Computed values

According to vdW-DF-cx, the (010) surface of CaMnF6 (C2/m) (8.6 Å film) has an E_vac − E_VBM of 6.45 eV.

According to vdW-DF-C09, Sr2NiBiO6 (I4/mmm) has a density of states within about 0.4 eV of the Fermi energy of 0.534 states/eV per atom.

According to DFT-r2SCAN, RbK2Cl3 (Immm) has an average volume per atom of 32.8 Å³/atom.

At the DFT-PBEsol level, Sc3Se2S (Immm) shows a compression modulus of 94 GPa.

According to DFT-HSE06, Mg substituting for Si in Hf2Si (I4/mcm) (1 in 8) has a density of states within about 0.4 eV of the Fermi energy of 0.396 states/eV per atom.

At the DFT-PBEsol level, Fe3Ni (Immm) shows an average volume per atom of 11.1 Å³/atom.

At the LDA+SOC level, a freestanding sheet of WTe2 (tungsten ditelluride) (P-6m2) (2 ML) shows an electron affinity of 4.01 eV.

According to DFT-HSE06, substitutional Pb on the Al site in AlB2As3 (I-4m2) (substitution level 1/9) has a computed largest energy gap near the Fermi level of 0.714 eV and a computed electronic gap between occupied and empty levels of 0.000 eV.